Calculated properties

According to DFT (r2SCAN), famatinite-type Cu3AsSe4 ((110) in-plane biaxial strain of +0.5%) has a strain normal to the (110) plane of -0.446 %.

At the DFT (PBEsol) level, MnIr2Al3 [P4/mmm, No. 123] ((110) in-plane biaxial strain of -3.6%) shows a strain normal to the (110) plane of 2.515 %.

At the DFT (PBEsol) level, Hf2Ti3CN4 [I4mm] (-1% biaxial strain in the (110) plane) shows a strain normal to the (110) plane of 0.395 %.

At the DFT (r2SCAN) level, Ti3Mo5 [P4/mmm, No. 123] ((110) in-plane biaxial strain of +1.2%) shows a strain normal to the (110) plane of -1.374 %.

According to DFT (r2SCAN), Ba2PtO2F2 [I4/mmm, No. 139] ((110) in-plane biaxial strain of -1.2%) has a strain normal to the (110) plane of 1.004 %.

According to DFT (r2SCAN), Ba2HfTaO6 [P4/mmm, No. 123] ((110) in-plane biaxial strain of +2%) has a strain normal to the (110) plane of -1.121 %.

At the DFT (r2SCAN) level, Ti7Bi [I4/mmm, No. 139] ((110) in-plane biaxial strain of -3%) shows a strain normal to the (110) plane of 1.763 %.

According to DFT (r2SCAN), Pb2RuTaO6 [P4/mmm, No. 123] ((110) in-plane biaxial strain of -2%) has a strain normal to the (110) plane of 1.942 %.

According to DFT (PBEsol), NpPd2Si2 [I4/mmm] (+3.6% biaxial strain in the (110) plane) (remark: not the ground state) has a strain normal to the (110) plane of -3.420 %.

According to DFT (r2SCAN), Ba2Pt4GeSb3 [P-4m2, No. 115] ((110) in-plane biaxial strain of +1.6%) has a strain normal to the (110) plane of -1.797 %.

At the DFT (r2SCAN) level, Sc2Pd2Pb [P4/mbm, No. 127] ((110) in-plane biaxial strain of +3%) shows a strain normal to the (110) plane of -2.975 %.

According to DFT (PBEsol), AlBN2 [P-4m2, No. 115] ((110) in-plane biaxial strain of -1.5%) has a strain normal to the (110) plane of 1.278 %.

At the DFT (r2SCAN) level, Sc5In4Ge [P4/mmm, No. 123] ((110) in-plane biaxial strain of -1.5%) shows a strain normal to the (110) plane of 1.147 %.

At the DFT (r2SCAN) level, Ca2MgPt4Ge3 [P-4m2] (-1% biaxial strain in the (110) plane) shows a strain normal to the (110) plane of 2.297 %.

According to DFT (r2SCAN), SnGe4Se3Te2 [I4mm, No. 107] ((110) in-plane biaxial strain of -1%) has a strain normal to the (110) plane of 0.058 %.

According to DFT (r2SCAN), YMn2Co2 [I4/mmm, No. 139] ((110) in-plane biaxial strain of +0.5%) (remark: doubtful) has a strain normal to the (110) plane of -0.363 %.

According to DFT (r2SCAN), NiPdAuZn3 [I4/mmm, No. 139] ((110) in-plane biaxial strain of +0.75%) has a strain normal to the (110) plane of -0.861 %.

According to hybrid DFT (HSE06), Pb2CdS3 [I4/mmm, No. 139] ((110) in-plane biaxial strain of +1.5%) has a strain normal to the (110) plane of -0.329 %.

At the DFT (r2SCAN) level, Hf2Ge [I4/mcm, No. 140] ((110) in-plane biaxial strain of +0.8%) shows a strain normal to the (110) plane of -0.488 %.

At the DFT (r2SCAN) level, AgCu2I4 [P-42m, No. 111] ((110) in-plane biaxial strain of +2%) shows a strain normal to the (110) plane of -1.739 %.

According to DFT (PBEsol), UPd5Al2 [I4/mmm] (+0.75% biaxial strain in the (110) plane) has a strain normal to the (110) plane of -0.834 %.

At the DFT (r2SCAN) level, Mn2Al [I4/mmm] (-1% biaxial strain in the (110) plane) shows a strain normal to the (110) plane of 0.617 %.

According to DFT (PBEsol), chalcopyrite CdSnAs2 [I-42d] (-0.75% biaxial strain in the (110) plane) has a strain normal to the (110) plane of 0.603 %.

According to DFT (PBEsol), MnCo5Ga2 [I4/mmm] (-2% biaxial strain in the (110) plane) has a strain normal to the (110) plane of 3.012 %.

At the DFT (r2SCAN) level, Pb5S2SeTe2 [I4mm, No. 107] ((110) in-plane biaxial strain of +0.8%) shows a strain normal to the (110) plane of -0.195 %.

At the DFT (r2SCAN) level, HfMn2As2 [I4/mmm, No. 139] ((110) in-plane biaxial strain of -1%) shows a strain normal to the (110) plane of 1.186 %.

At the hybrid DFT (HSE06) level, Zr2Pt2GaBi [I-42d, No. 122] ((110) in-plane biaxial strain of +1%) shows a strain normal to the (110) plane of -0.823 %.

According to DFT (r2SCAN), MnSn2 [I4/mcm, No. 140] ((110) in-plane biaxial strain of +1.2%) has a strain normal to the (110) plane of -0.837 %.

At the DFT (r2SCAN) level, Nb7Mo [P4/mmm, No. 123] ((110) in-plane biaxial strain of -0.75%) shows a strain normal to the (110) plane of 1.086 %.

According to DFT (r2SCAN), Cr3C2 [P4/mbm, No. 127] ((110) in-plane biaxial strain of +0.5%) has a strain normal to the (110) plane of -0.440 %.

At the hybrid DFT (HSE06) level, zircon ScVO4 ((110) in-plane biaxial strain of +1.5%) shows a strain normal to the (110) plane of -1.752 %.

According to DFT (r2SCAN), La2CuAu3Sn4 [P-4m2, No. 115] ((110) in-plane biaxial strain of +0.8%) has a strain normal to the (110) plane of -0.802 %.